DFT results

[r2SCAN+rVV10] bare Co(0001), etch step CF4(g) → CF3 (near the surface, with no covalent bond to it) + F (on 3 Co) (CF4 breaking its C-F bond), 0.84 nm² cell: Bader charge of the reacting C atom at the transition state = 2.25 e, Bader charge of the reacting F atom at the transition state = -0.67 e
[r2SCAN+rVV10] silanol-terminated SiO2(101) in the α-cristobalite structure, α_OH = 4.9 OH/nm² (single silanols only), reaction O-W(NtBu)2(NMe2)* + O3 → O-W(NtBu)2(NMeCH2-OOOH)* (oxidant's insertion; following O-H* + W(NtBu)2(NMe2)2 → O-W(NtBu)2(NMe2)* + HNMe2; the grafted W is bonded to one O of the surface), 1.63 nm² supercell: Bader charge of the reacting C atom at the transition state = 0.35 e, Bader charge of the reacting H atom at the transition state = 0.33 e